Computed values

(001)-oriented CrB-type strontium monosilicide surface (Cmcm, No. 63), slab thickness = 10.1 Å by SevenNet-0 (machine-learned potential) → surface energy per unit area 0.51 J/m2
(110)-oriented zirconium monosulfide surface (P4/nmm, No. 129), slab thickness = 10.2 Å by DFT (PBE) → surface energy per unit area 0.59 J/m2
(100)-oriented Al₃As₂Sb surface (Imm2, No. 44), slab thickness = 8.3 Å by DFT (PBE) → E_vac − E_CBM 4.00 eV
(0001)-oriented 4H-germanium surface, slab thickness 6.6 Å, H-passivated by HSE06 hybrid DFT → computed smallest direct gap 1.484 eV